Calculated properties

| formula | symmetry | functional | abs. cross section per particle volume (small sphere in water, 400–700 nm) [μm²/μm³] | abs. cross section per particle volume (small sphere in water, 700–1350 nm) [μm²/μm³] |
|---|---|---|---|---|
| monoclinic Sc4SbAsTe2 | No. 10 | r2SCAN meta-GGA | 12 | 9.6 |
| orthorhombic Mg13Sc3 | No. 38 | r2SCAN meta-GGA | 18 | 3.6 |
| hexagonal BiAuYb | No. 186 | r2SCAN+rVV10 | 8.8 | 4.6 |
| Mn5Rh3 | Cmmm | r2SCAN meta-GGA | 10 | 3.3 |